Computed values

CaZrO₃(010) (Pnma)/KNbO₃(100) (Amm2), lattice match 3
functional: r2SCAN+rVV10
work of separation W_sep: 1.00 J m⁻²
shortest nearest-neighbour distance across the interface: 2.20 angstrom
interface dipole potential: 1.87 eV

Pt(001) coating on ZrSiO₄(100) (zircon type)
functional: r2SCAN+rVV10
remark: this method failed a lab check: a work of adhesion's change between two substrates
work of separation W_sep: 1.13 J m⁻²
work of adhesion (lesser of the work of separation and twice the metal surface energy): 1.13 J m⁻²
contact angle θ: 123 deg

P63/mmc WS2(0001) on P63/mmc MoS2(0001)
functional: r2SCAN+rVV10
work of separation W_sep: 0.368 J m⁻²
shortest nearest-neighbour distance across the interface: 3.56 angstrom
interface dipole potential: -0.0374 eV

Fm-3m CeO2(111) on P63/mmc BN(0001)
functional: r2SCAN+rVV10
work of separation W_sep: 0.365 J m⁻²
shortest nearest-neighbour distance across the interface: 1.56 angstrom
interface dipole potential: -0.674 eV

NaCl(100) (Fm3̄m)/Mg₃Sb₂(0001) (P3̄m1)
functional: r2SCAN+rVV10
work of separation W_sep: 0.481 J m⁻²
shortest nearest-neighbour distance across the interface: 2.57 angstrom
interface dipole potential: -0.882 eV

NaCl(100) (Fm3̄m)/HgCdTe₂(100) (P4̄m2) [zincblende (110)]
functional: r2SCAN+rVV10
work of separation W_sep: 0.160 J m⁻²
shortest nearest-neighbour distance across the interface: 3.28 angstrom
interface dipole potential: 0.112 eV

NaCl(100) (Fm3̄m)/ZnSnAs₂(100) (I4̄2d)
functional: r2SCAN+rVV10
work of separation W_sep: 0.125 J m⁻²
shortest nearest-neighbour distance across the interface: 3.27 angstrom
interface dipole potential: 0.0249 eV

La₂O₃(0001) (P3̄m1)/SrSb₂O₆(112̄0) (P3̄1m)
functional: r2SCAN+rVV10
work of separation W_sep: 1.77 J m⁻²
shortest nearest-neighbour distance across the interface: 1.95 angstrom
interface dipole potential: -1.34 eV

Sn(100) (I4₁/amd)/AlN(101̄0) (P6₃mc)
functional: r2SCAN+rVV10
remark: this method failed a lab check: work of separation
work of separation W_sep: 1.13 J m⁻²

P63/mmc Tl(0001) on P63mc AlN(10-10), fit 3
functional: r2SCAN+rVV10
remark: this method failed a lab check: work of separation
work of separation W_sep: 0.993 J m⁻²

Pm-3m RbCaF3(100) on I-4 ZnIn2Te4(001), fit 2
functional: r2SCAN+rVV10
work of separation W_sep: 0.546 J m⁻²
shortest nearest-neighbour distance across the interface: 2.18 angstrom
interface dipole potential: -1.90 eV

Fm-3m RbCl(100) on Pbcn AlTaO4(010)
functional: r2SCAN+rVV10
work of separation W_sep: 0.842 J m⁻²
shortest nearest-neighbour distance across the interface: 2.53 angstrom
interface dipole potential: -2.07 eV